DFT results

Q: What does PBEsol on rescaled r2SCAN geometries give for a free-standing 0.24 nm thick (100) film of PtAl [P213] (2 atomic layers, both faces Al/Pt-terminated and cut 0.92 Å above the next Al/Pt layer, 300 K, current along the less conductive in-plane <100> axis) (remark: not checked against measurements)?
A: The ballistic conductance per width (Fermi level shifted by -0.2 eV) is 3.99 G₀/nm, the ballistic conductance per width (Fermi level shifted by -0.1 eV) is 4.06 G₀/nm, the ballistic conductance per width (Fermi level shifted by +0.1 eV) is 4.18 G₀/nm and the ballistic conductance per width (Fermi level shifted by +0.2 eV) is 4.22 G₀/nm.

Q: What does PBEsol on rescaled r2SCAN geometries give for a freestanding 3.07 nm thick membrane with (111) surface orientation, made of cobalt disilicide [Fm$\bar{3}$m] (30 atomic layers, both faces Si-terminated and cut 0.77 Å above the next Co layer, with 8.2 F atoms/nm² adsorbed in an ordered layer on the top face, 300 K, current along [1-21]) (remark: not checked against measurements)?
A: The ballistic conductance per width is 27.7 G₀/nm, the ballistic conductance per cross-sectional area is 0.701 ×10¹⁵ S/m², the ratio to the bulk's ballistic conductance per area is 0.855, the ratio to the bulk's conductivity (at the same constant relaxation time) is 0.701 and the ratio to the clean film's ballistic conductance (along the same crystal direction) is 0.919.

Q: What does PBEsol on rescaled r2SCAN geometries give for a freestanding 1.12 nm thick membrane with (111) surface orientation, made of rhodium aluminide [Pm$\bar{3}$m] (13 atomic layers, both faces Al-terminated, 300 K, current along [10-1]) (remark: not checked against measurements)?
A: The ballistic conductance per width (Fermi level shifted by -0.2 eV) is 8.47 G₀/nm, the ballistic conductance per width (Fermi level shifted by -0.1 eV) is 8.44 G₀/nm, the ballistic conductance per width (Fermi level shifted by +0.1 eV) is 7.73 G₀/nm and the ballistic conductance per width (Fermi level shifted by +0.2 eV) is 5.70 G₀/nm.

Task: estimate the RPBE on rescaled r2SCAN geometries result for a free-standing 1.18 nm thick (001) film of NbAs [I41md] (8 atomic layers, unlike faces with the top one Nb-terminated, with 8.3 Cl atoms/nm² adsorbed in an ordered layer on the top face, 300 K, current along the more conductive in-plane <100> axis) (remark: not checked against measurements).
Answer: ballistic conductance per width 7.41 G₀/nm, ballistic conductance per cross-sectional area 0.484 ×10¹⁵ S/m², ratio to the bulk's ballistic conductance per area 9.04, ratio to the bulk's conductivity (at the same constant relaxation time) 7.36 and ratio to the clean film's ballistic conductance (along the same crystal direction) 1.56

Task: estimate the RPBE on rescaled r2SCAN geometries result for a free-standing 1.19 nm thick (111) film of Au [Fm-3m] (5 atomic layers, 300 K, current along [10-1]) (remark: not checked against measurements).
Answer: ballistic conductance per width 14.1 G₀/nm, ballistic conductance per cross-sectional area 0.900 ×10¹⁵ S/m², ratio to the bulk's ballistic conductance per area 1.03 and ratio to the bulk's conductivity (at the same constant relaxation time) 0.998

Task: estimate the r2SCAN result for a free-standing 0.45 nm thick (100) film of NiSi2 [Fm-3m] (3 atomic layers, both faces Si-terminated, 300 K, current along [011]) (remark: not checked against measurements).
Answer: ballistic conductance per width 8.75 G₀/nm, ballistic conductance per cross-sectional area 1.51 ×10¹⁵ S/m², ratio to the bulk's ballistic conductance per area 2.74 and ratio to the bulk's conductivity (at the same constant relaxation time) 3.91

Q: What does PBEsol on rescaled r2SCAN geometries give for a freestanding 2.95 nm thick membrane with (110) surface orientation, made of ruthenium aluminide [Pm$\bar{3}$m] (14 atomic layers, 300 K, current along [1-10]) (remark: not checked against measurements; functionals differ widely on its moments)?
A: The ballistic conductance per width is 35.3 G₀/nm, the ballistic conductance per cross-sectional area is 0.929 ×10¹⁵ S/m², the ratio to the bulk's ballistic conductance per area is 0.678 and the ratio to the bulk's conductivity (at the same constant relaxation time) is 0.554.

Task: estimate the r2SCAN result for a free-standing 2.37 nm thick (100) film of Mo [Im-3m] (15 atomic layers, 300 K, current along [011]) (remark: not checked against measurements).
Answer: ballistic conductance per width 24.1 G₀/nm, ballistic conductance per cross-sectional area 0.791 ×10¹⁵ S/m², ratio to the bulk's ballistic conductance per area 0.687 and ratio to the bulk's conductivity (at the same constant relaxation time) 0.410

Task: estimate the r2SCAN result for a freestanding 0.65 nm thick membrane with (110) surface orientation, made of zirconium nitride [Fm$\bar{3}$m] (4 atomic layers, 300 K, current along [001]) (remark: not checked against measurements; magnetic here, unlike the bulk, perhaps spuriously; functionals differ widely on its moments).
Answer: ballistic conductance per width 6.30 G₀/nm, ballistic conductance per cross-sectional area 0.754 ×10¹⁵ S/m², ratio to the bulk's ballistic conductance per area 0.718, ratio to the bulk's conductivity (at the same constant relaxation time) 0.445 and share of the ballistic conductance in the majority spin channel 49 %

Q: What does PBEsol + non-self-consistent spin-orbit coupling on rescaled r2SCAN geometries give for a freestanding 1.24 nm thick membrane with (110) surface orientation, made of ruthenium monosilicide [Pm$\bar{3}$m] (6 atomic layers, 300 K, current along [1-10]) (remark: not checked against measurements)?
A: The ballistic conductance per width (Fermi level shifted by -0.2 eV) is 8.75 G₀/nm, the ballistic conductance per width (Fermi level shifted by -0.1 eV) is 7.94 G₀/nm, the ballistic conductance per width (Fermi level shifted by +0.1 eV) is 6.48 G₀/nm and the ballistic conductance per width (Fermi level shifted by +0.2 eV) is 5.89 G₀/nm.

Task: estimate the RPBE on rescaled r2SCAN geometries result for a free-standing 1.2 nm thick (100) film of Al [Fm-3m] (6 atomic layers, 300 K, current along [011]) (remark: not checked against measurements).
Answer: ballistic conductance per width 22.1 G₀/nm, ballistic conductance per cross-sectional area 1.41 ×10¹⁵ S/m², ratio to the bulk's ballistic conductance per area 0.976 and ratio to the bulk's conductivity (at the same constant relaxation time) 0.894

Q: What does PBEsol on rescaled r2SCAN geometries give for a freestanding 3.04 nm thick membrane with (110) surface orientation, made of nickel monoaluminide [Pm$\bar{3}$m] (15 atomic layers, 300 K, current along [1-10]) (remark: not checked against measurements)?
A: The ballistic conductance per width (Fermi level shifted by -0.2 eV) is 35.3 G₀/nm, the ballistic conductance per width (Fermi level shifted by -0.1 eV) is 35.6 G₀/nm, the ballistic conductance per width (Fermi level shifted by +0.1 eV) is 35.1 G₀/nm and the ballistic conductance per width (Fermi level shifted by +0.2 eV) is 35.5 G₀/nm.